Compound & Functional & Remark & Result \\
\hline
Au substituting for S in free-standing monolayer 1T-SnS2 & dielectric-dependent range-separated hybrid r2SCAN & - & equilibrium charge state at midgap 1 e; largest stable q (signed) 1 e; lower limit of the stable charge-state range -1 e \\
intralayer Se interstitial in freestanding monolayer 2H-WSe2 under 2% biaxial tensile strain & DFT-HSE06 & - & equilibrium charge state at midgap 0.00 e; largest stable q (signed) 1 e; lower limit of the stable charge-state range 0.00 e \\
Nb substituting for B in free-standing single-layer h-BN & DFT-HSE06 & - & equilibrium charge state at midgap 0.00 e; largest stable q (signed) 1 e; lower limit of the stable charge-state range -1 e \\
O adsorbed on free-standing monolayer 1T-ZrS2 & dielectric-dependent range-separated hybrid r2SCAN & a charge is only barely stable & equilibrium charge state at midgap 0.00 e; largest stable q (signed) 2 e; lower limit of the stable charge-state range -2 e \\
CO on Se's site in free-standing monolayer 2H-MoSe2 & rev-vdW-DF2 & - & equilibrium charge state at midgap 0.00 e \\
Te substituting for Se in free-standing monolayer 1T-HfSe2 & r2SCAN+rVV10 & - & equilibrium charge state at midgap 0.00 e \\
K_ad on free-standing ML 2H-WS2 & dielectric-dependent range-separated hybrid r2SCAN & - & equilibrium charge state at midgap 1 e; largest stable q (signed) 1 e; lower limit of the stable charge-state range 0.00 e \\
O2 on S's site in free-standing monolayer 1T-HfS2 & r2SCAN+rVV10 & - & equilibrium charge state at midgap 0.00 e \\
interstitial vanadium inside the layer in free-standing monolayer 2H-MoS2 & r2SCAN+rVV10 & - & equilibrium charge state at midgap 0.00 e \\
Ir on Pt's site beside a vacancy of Se in free-standing monolayer 1T-PtSe2 & r2SCAN+rVV10 & - & equilibrium charge state at midgap 0.00 e \\
Cl_P in free-standing monolayer phosphorene & rev-vdW-DF2 & - & equilibrium charge state at midgap 0.00 e \\
Sn at the S site of monolayer SnS in its puckered, phosphorene-type phase (free-standing) & r2SCAN+rVV10 & a further charge may be stable & equilibrium charge state at midgap 0.00 e \\
extra Se atom at an interstitial site inside free-standing Janus monolayer WSSe in the 2H phase & dielectric-dependent range-separated hybrid r2SCAN & - & equilibrium charge state at midgap 0.00 e; largest stable q (signed) 2 e; lower limit of the stable charge-state range -1 e \\
S_ad on free-standing ML 2H-MoTe2 & r2SCAN+rVV10 & - & equilibrium charge state at midgap 0.00 e \\
substitutional Sn on the Se site in freestanding InSe monolayer & r2SCAN+rVV10 & - & equilibrium charge state at midgap 0.00 e \\
a vacancy of Se in free-standing monolayer MoSSe (Janus 2H) & dielectric-dependent range-separated hybrid r2SCAN & - & equilibrium charge state at midgap 0.00 e; largest stable q (signed) 0.00 e; lower limit of the stable charge-state range -1 e \\
substitutional W on the Si site in freestanding WSi2N4 monolayer & dielectric-dependent range-separated hybrid r2SCAN & - & equilibrium charge state at midgap 0.00 e; largest stable q (signed) 1 e; lower limit of the stable charge-state range -1 e \\
substitutional Bi on the Ga site in freestanding GaS monolayer & dielectric-dependent range-separated hybrid r2SCAN & - & equilibrium charge state at midgap 0.00 e; largest stable q (signed) 2 e; lower limit of the stable charge-state range -2 e \\
O substituting for Se in free-standing monolayer 1T-ZrSe2 & r2SCAN+rVV10 & - & equilibrium charge state at midgap 0.00 e \\
P at the Se site of monolayer SnSe in its puckered, phosphorene-type phase (free-standing) & r2SCAN+rVV10 & - & equilibrium charge state at midgap -1 e \\